DFT results

crystal & case & theory & remark & result \\
\hline
N-on-O substitutional defect near the amorphous Al$_{2}$O$_{3}$/amorphous InGa$_{3}$Zn$_{2}$O$_{8}$ heterointerface & distance to interface 1 = 0.7 Å, in a-Al$_{2}$O$_{3}$, Al coordination number 3 & TASK & one site in one model; the glass itself may hold the carrier; includes a wider rearrangement of the stack; not converged with the cell's size; the same calculation in HSE06 missed its lab check & trap energy E$_{T}$ − E$_{V}$ for the +1/0 transition, with respect to the a-InGa$_{3}$Zn$_{2}$O$_{8}$ valence band 0.77 eV \\
C_O + H near the interface of amorphous HfO$_{2}$ on amorphous InGa$_{3}$Zn$_{2}$O$_{8}$ & depth in a-HfO$_{2}$ = 0.1 Å, relative to interface 1 & HISS & one site in one model; a metastable level in HSE06; the glass itself may hold the carrier; includes a wider rearrangement of the stack; its depth differs with its charge; the same calculation in HSE06 missed its lab check & trap energy E$_{T}$ − E$_{V}$ for the +2/+1 transition, with respect to the a-InGa$_{3}$Zn$_{2}$O$_{8}$ valence band 3.29 eV \\